Computed values

Q: What does AFQMC on cohesion (with the RPA's size correction) give for Ba3Sb2O8 (space group R-3m, rhombohedral)?
A: The cohesive energy by AFQMC is 4.908 eV per atom and the share of the cohesive energy that comes from correlation is 44 %.